1. Si dopant on the Hf site at the 180° (110) domain wall in orthorhombic Pca2_1 Hf0.5Zr0.5O2, with the tetragonal pattern reversed and the polar layers in register, cations ordered in planes that alternate along c, charge 0, defect at (0.5, 0.5, 0) of the non-polar parent's cell, one defect per 74 Å² of wall: r²SCAN on r²SCAN+rVV10 geometries (remark: not checked against measurements) binding energy to the wall (positive if they attract) 0.379 eV, size of its energy difference between the two domains 0.001 eV
2. InGaZnO4 (space group P2/m), point defect Fe(Ga), Ga and Zn ordered in rows, charge +1, spin 2, about Cs symmetry, nucleus: Ga with 5 O at 1.87 to 2.15 Å, 3.32 Å from the atom with the most spin, mean of 2 alike: PBEsol on HSE06 geometries (remark: the isotropic part lacks core polarization) isotropic ⁶⁹Ga hyperfine coupling a 11.9 MHz, axial ⁶⁹Ga hyperfine coupling b (A∥ = a + 2b) 1.05 MHz
3. a Si dangling bond (backed by two C and one N) near the interface of nitrided SiO2 on 4H-SiC(11-20), 0.6 Å into the 4H-SiC from interface 1, total charge 0, reaction: Si-H → bare Si + H on a nearby anion: r²SCAN (remark: one path at one site in one model; the products have a lower arrangement; the same calculation in HSE06 missed its lab check) reverse barrier 0.66 eV, reaction energy (final less initial state) 2.19 eV
4. O-deficient site (V_O) with added S close to the a-Al2O3/a-InGa3Zn2O8 interface, 0.3 Å into the amorphous InGa3Zn2O8 from interface 1: TASK (remark: one site in one model; the glass itself may hold the carrier; includes a wider rearrangement of the stack; the same calculation in HSE06 missed its lab check) transition level above valence band of amorphous InGa3Zn2O8 (+2/0) 0.35 eV
5. Si(001)-(2×1) with its surface layer replaced by Ge, otherwise H-covered, reaction GeH2* → Ge* + H2(g) (elimination from an adsorbed fragment; the group's H leaves with one of its own H atoms) bridging the two atoms of one dimer (Ge and Ge), 2.36 nm² cell: r²SCAN+rVV10 zero-point correction to the reaction energy (to the separated products) -0.13 eV
6. N,N'-diisopropyl-N'',N''-dimethylguanidine adsorbed on α-cristobalite SiO2(101) with 4.9 single silanols per nm², coverage 0.61 per nm², reacted: C9H22N3 (with H from the surface, unbound): r²SCAN+rVV10 (remark: this method missed its lab check; other products may be lower) reactive adsorption energy from the gas (negative if exothermic) -1.52 eV
7. indium zinc oxide (amorphous, 1 In per 5 Zn), H atom (neighbours Zn at 1.66 Å (which has 3 O), Zn at 1.92 Å (4 O); nearest O at 2.45 and 2.49 Å) at interstitial H (charge -1; as H on metal; nearest metals Zn at 1.7 Å, Zn at 1.9 Å, In at 2.5 Å, Zn at 2.6 Å and Zn at 2.7 Å): r²SCAN (remark: such values missed their lab check, which had only other elements; a learned potential made the glass; usually not the lowest form at this charge) quadrupole coupling C_Q of ²H 0.059 MHz, field-gradient asymmetry η 0.14
8. alpha-Al2O3 (space group R-3c), point defect Sb(Al), in its lowest form at each charge: r²SCAN (remark: not checked against measurements) relaxation volume (charge +2, Fermi level at the valence band top) 9.8 Å³, relaxation volume (charge +2, Fermi level at the conduction band bottom) 25.7 Å³, slope of the formation energy with tensile biaxial strain in the (001) plane (charge +2, Fermi level at the valence band top) -84 meV/%, slope of the formation energy with tensile strain under uniaxial stress along [100] (charge +2, Fermi level at the valence band top) -30 meV/%
9. vacant O site near the boundary between Al2SiO5 and GaN(0001), 5.0 Å into the amorphous Al2SiO5 from interface 1, the Ga face, (0001), of GaN against Al2SiO5, total charge +1, reaction: H in the O vacancy → the vacancy + H on a nearby anion: HISS + transition-state theory with a kT/h prefactor (remark: one path at one site in one model; the products have a lower arrangement; not checked against measurements) log10 of the zero-point-corrected reverse rate per second (at 125 °C) 5.8, log10 of the zero-point-corrected reverse rate per second (at 400 °C) 8.9
10. amorphous indium gallium zinc oxide with an atomic ratio of In:Ga:Zn = 1:3:2, O atom (neighbours Ga at 1.83 Å (which has 4 O), Zn at 1.96 Å (5 O), In at 2.04 Å (4 O); 2.84 Å from the defect) at an O vacancy (charge +1; the missing O was bonded to 2 In, 1 Ga and 1 Zn; nearest metals In at 2.0 Å, In at 2.0 Å, Ga at 2.2 Å, Zn at 2.5 Å and Zn at 3.6 Å): LAK on r²SCAN geometries (remark: a learned potential made the glass; this form is never the stable one in HSE06) net s spin on the atom (in its PAW sphere) 0.007 electrons, net p spin on the atom (in its PAW sphere) 0.060 electrons
11. Cu(hfac)2 adsorbed on Al-terminated θ-CuAl2(001) precovered with 3.8 CH3 per nm², 1.83 nm² cell, hfac: hexafluoroacetylacetonate: r²SCAN+rVV10//rev-vdW-DF2 (remark: the same calculation in rev-vdW-DF2 missed its lab check on clean surfaces; the surface itself rearranges; it may split as it lands; the search may have missed a lower arrangement of the layer; it binds differently on the clean surface) change in adsorption energy from the clean surface (positive if weaker) 0.21 eV
12. gas-phase ion-pair formation e⁻ + Co(MeCp) → Co⁺ + MeCp⁻ + e⁻: ωB97M-V//ωB97X-D3(BJ) (remark: not checked against measurements; unsure, as CCSD(T) disagrees) thermochemical threshold energy at 0 K 8.57 eV
13. the reaction Ru(C2H5)Cl3* + H* → RuCl3* + C2H6* on Al-terminated RuAl(100): rev-vdW-DF2 Ru-C distance in the transition state (breaking bond) 2.33 Å, C-H distance in the transition state (forming bond) 1.36 Å, magnitude of the transition state's imaginary frequency (rigid slab) 591 cm-1, net Bader charge on the adsorbate in the transition state -2.62 e, zero-point correction to the forward barrier 0.04 eV
14. CH3C(CH)O* + O* -> CH3C(C)O* + OH* on Co (0001): optB88-vdW//rev-vdW-DF2 (remark: the same calculation in rev-vdW-DF2 missed its lab check) activation barrier from the separately adsorbed reactants 1.34 eV
15. substitutional nitrogen impurity (N_O) in amorphous In-Ga-Zn-O of composition In:Ga:Zn = 1:4:1, at an O site originally bonded to Ga at 1.82 Å, Ga at 1.83 Å, Zn at 2.02 Å: DD-PBE0 (remark: a learned potential made the glass; not checked against measurements, and a related check on crystals missed; a single hole may be bound too weakly; one site in one model; includes a lasting rearrangement of the glass) transition level below conduction band (+1/0) 1.81 eV, transition level above valence band (+1/0) 2.33 eV
16. two-atom system of uncharged Ar and Sr in free space, lowest electronic state found, relative to the separate atoms: scalar-relativistic PBE0 (remark: not checked against measurements) interaction energy (1.2 Å apart) 68.94 eV, interaction energy (1.3 Å apart) 49.19 eV, interaction energy (1.4 Å apart) 35.11 eV, interaction energy (1.5 Å apart) 25.21 eV, interaction energy (1.6 Å apart) 18.12 eV, interaction energy (1.8 Å apart) 9.280 eV